hydroxylated α-Al2O3(0001), with 15.3 bridging OH per nm², Ru atom (in a molecule with no bond to the surface; bonded to 10 C) of intact adsorbed (2,4-dimethylpentadienyl)(ethylcyclopentadienyl)ruthenium, coverage 0.73 per nm² by r²SCAN+rVV10 -> shortest bond length Ru-C 2.15 Å, longest bond length Ru-C 2.23 Å, height above the adsorbate-free surface's top heavy atom 3.8 Å
clean β-Si3N4(10-10) surface, Ru atom (bonded to 10 C, and to Si of the surface) of intact adsorbed RuCp2, areal coverage of 0.76 per square nanometer by r²SCAN+rVV10 -> shortest bond length Ru-C 2.17 Å, longest bond length Ru-C 2.27 Å, bond length Ru-Si (to the surface) 2.62 Å, height above the adsorbate-free surface's top heavy atom 3.1 Å